| formula | space group | method | modulus of rigidity [GPa] | Young's modulus (Y) [GPa] |
|---|---|---|---|---|
| Nb3BiNa11KO16 | Cm | DFT (r2SCAN) | 38 | 95 |